Calculated properties

crystal; symmetry; case; theory; remark; γ_surf [J/m²]; lab value
(111)-oriented fcc copper surface; -; 8.3 Å slab; DFT (PBE); doubtful: it includes the strain energy of another functional's geometry; 1.3; Cu (Fm-3m): mean surface energy = 1.73 J/m²
TiTaSi2; R-3m; (11-20) surface, 7.2 Å film; r2SCAN meta-GGA; doubtful: it includes the strain energy of another functional's geometry; 1.9; -
(110)-oriented sodium thallide surface; Pm-3m; 10.9 Å slab; DFT (PBE); -; 0.3; -
(010)-oriented HfVO4 surface; Cmmm; 10.0 Å slab; DFT (PBE); doubtful; 0.6; -